According to DFT (PBEsol), molybdenum substituting for niobium (Mo<sub>Nb</sub>) in rocksalt niobium(IV) carbide in Fm-3m (substituted fraction x = 1/16) has an average DOS within approximately ±0.4 eV of the Fermi level of 0.369 states/eV per atom. At the r2SCAN+SOC level, phosphorus substituting for boron (P<sub>B</sub>) in Mo<sub>3</sub>B<sub>2</sub> in P4/mbm (substituted fraction x = 1/12) shows an average DOS within approximately ±0.4 eV of the Fermi level of 0.524 states/eV per atom. At the optB86b-vdW level, yttrium substituting for hafnium (Y<sub>Hf</sub>) (next to 6 Se) in TaHfSe<sub>3</sub>Te in Pm (Y doping level: 12.5%) (remark: doubtful: the cells may differ in a second way, such as a distortion that only some of them made, so their differences needn't come from the stated change) shows an average DOS within approximately ±0.4 eV of the Fermi level of 0.355 states/eV per atom. At the DFT (PBE) level, a neutral Hf vacancy (site 2 of 4) in Hf4ZrCN4 in Cm (30-atom cell) shows an average DOS within approximately ±0.4 eV of the Fermi level of 0.235 states/eV per atom. At the AM05 level, Zn substituting for Al in B2 CoAl in Pm-3m (6.25% Zn) shows an average DOS within approximately ±0.4 eV of the Fermi level of 0.458 states/eV per atom. According to r2SCAN meta-GGA, a neutral potassium vacancy defect (v<sub>K</sub>) in Hg<sub>2</sub>K in Imma (cell size N<sub>atoms</sub> = 24) has an average DOS within approximately ±0.4 eV of the Fermi level of 0.451 states/eV per atom. At the r2SCAN meta-GGA level, a neutral P vacancy in SrSnP in P4/nmm (24-atom cell) shows an average DOS within approximately ±0.4 eV of the Fermi level of 0.237 states/eV per atom. At the DFT (PBEsol) level, tin substituting for lithium (Sn<sub>Li</sub>) in LiPd<sub>2</sub>Mn in Fm-3m (substituted fraction x = 1/8) shows an average DOS within approximately ±0.4 eV of the Fermi level of 0.358 states/eV per atom, a spin polarization P close to the Fermi level of -20.54 % and a largest local spin magnetic moment μ<sub>spin</sub> of 3.797 μ_B. At the LDA (VWN) level, TaZrTe<sub>4</sub> in P-3m1 shows an average DOS within approximately ±0.4 eV of the Fermi level of 0.513 states/eV per atom. At the DFT (PBEsol) level, KNaInAl in I-4m2 shows an average DOS within approximately ±0.4 eV of the Fermi level of 0.206 states/eV per atom and an enthalpy of mixing ΔH<sub>mix</sub> from the F-43m end members Na<sub>2</sub>InAl and K<sub>2</sub>InAl of 20.05 meV atom⁻¹. According to DFT-LDA, PtSeTe in Cm has an average DOS within approximately ±0.4 eV of the Fermi level of 0.361 states/eV per atom. At the GFN1-xTB (tight binding) level, CSi<sub>3</sub> in P-4m2 shows an average DOS within approximately ±0.4 eV of the Fermi level of 0.112 states/eV per atom.